Cs₅Co₉CuAs₁₀ (I4̄) by r2SCAN meta-GGA => magnetization M 0.00 μ_B/atom
Sc₂SbTe (P6₃/mmc) by r2SCAN+rVV10 => magnetization M 0.00 μ_B/atom